DFT results

crystal  space group  system  functional  remark  highest zone-center phonon [cm⁻¹]
PNO2F6  C2/m  -  SevenNet-l3i5+D3(BJ) (machine-learned potential)  doubtful: it relaxed to a cell whose proportions differ from the given one's by over 8%; without LO-TO splitting  2426
AgHg2ScSe3S  Cm  with the lattice vectors of AgHg2GaSe3S  PET-OMat-S+D3(BJ) (machine-learned potential)  without LO-TO splitting  350
SrCu  R-3m  -  SevenNet-l3i5 (machine-learned potential)  without LO-TO splitting  203
InBY4Sb6  Cm  -  DFT (PBEsol)  without LO-TO splitting  437
WMo  Cmmm  -  r2SCAN meta-GGA  without LO-TO splitting  251
AuCdAlTe3  Cm  -  DFT (PBEsol)  without LO-TO splitting  316
Au3CuAg2  C2/m  -1.5% axial strain in the [010] direction  r2SCAN meta-GGA  without LO-TO splitting  167
ordered Al0.5Ga0.5N  R3m  biaxially strained by -0.8% in the (0001) plane  DFT (PBEsol)  without LO-TO splitting  784